Calculated properties

With r²SCAN, we obtain for monoclinic As1 Sc4 Se1 Te2 (P2/m, no. 10) a stiffness coefficient c44 of 59.6 GPa, a stiffness coefficient c55 of 58.8 GPa, a stiffness coefficient c66 of 47.5 GPa, a stiffness coefficient c15 of -18.5 GPa, a stiffness coefficient c25 of 18.4 GPa and a stiffness coefficient c35 of -0.3 GPa.